- Y2Pd2O5 (space group #84): r2SCAN meta-GGA E_f -2.4 eV/atom
- MnReO5 (space group #82): r2SCAN meta-GGA E_f -1.8 eV/atom
- GaSi22O44(AsO4) (space group #5): r2SCAN meta-GGA E_f -2.9 eV/atom
- WSb2O6 (space group P21/c): r2SCAN meta-GGA E_f -1.8 eV/atom
- CsSc5Hf2Te12 (space group #12): r²SCAN+rVV10 E_f -1.3 eV/atom
- Zr5Nb3N8 (space group #229): DFT (PBEsol) E_f -1.6 eV/atom
- Li16Ca6Pd7 (space group #225): r2SCAN meta-GGA E_f -0.3 eV/atom
- SrIr4Al2Si2 (space group #123): r2SCAN meta-GGA E_f -1.0 eV/atom
- CuSiO3 (space group #51): r²SCAN+U+rVV10 E_f -2.1 eV/atom
- LiTi17Ta3C14O10 (space group #164): r2SCAN meta-GGA E_f -1.7 eV/atom
- KIrSb (space group #129): r²SCAN+rVV10 E_f -0.3 eV/atom
- Rb4Si5O12 (space group #81): r²SCAN+rVV10 E_f -2.7 eV/atom
- KAl7Si2F30 (space group #147): r2SCAN meta-GGA E_f -3.7 eV/atom
- AgCu11Cd6Ge5PoTe24 (space group #1): HSEsol E_f -0.2 eV/atom
- Sn2Nb2O7 (space group Cc): SCAN E_f -2.3 eV/atom
- HfCu (space group Cmcm): r2SCAN meta-GGA E_f -0.1 eV/atom
- TlBaHfTaO6 (space group #216): HSEsol E_f -2.9 eV/atom
- TcCu49Ge6 (space group #6): r2SCAN meta-GGA E_f 0.0 eV/atom
- Na3C2As (space group #156): r2SCAN meta-GGA E_f -0.3 eV/atom
- Zr2O2SeS (space group #99): r²SCAN+rVV10 E_f -2.7 eV/atom
- TaMo4 (space group #139): r2SCAN meta-GGA E_f -0.1 eV/atom
- K3Sr16Sm5SbAsS22 (space group #1): r²SCAN+rVV10 E_f -2.3 eV/atom
- Ti2GaSi3 (space group Pmma): r2SCAN meta-GGA E_f -0.5 eV/atom
- UAl26B54 (space group P6/mmm), no spin: r2SCAN meta-GGA E_f 0.0 eV/atom
- Sc6Ir7Ga16 (space group Fm-3m): r2SCAN meta-GGA E_f -0.7 eV/atom
- V14Cd3C7 (space group #160): r2SCAN meta-GGA E_f -0.5 eV/atom
- PtGe3O8 (space group #3): r2SCAN meta-GGA E_f -1.5 eV/atom
- Sr8Ag7Cu(AsO4)8 (space group C2): r²SCANh E_f -1.8 eV/atom
- olivine-type Mg2SnSe4: r²SCAN+rVV10 E_f -1.0 eV/atom
- Sn2MoO7 (space group #14): r²SCAN+rVV10 E_f -2.0 eV/atom
- Ta2B (space group I4/mcm): r2SCAN meta-GGA E_f -0.6 eV/atom
- Na3CuMgMo3O12 (space group #206): r2SCAN meta-GGA E_f -2.2 eV/atom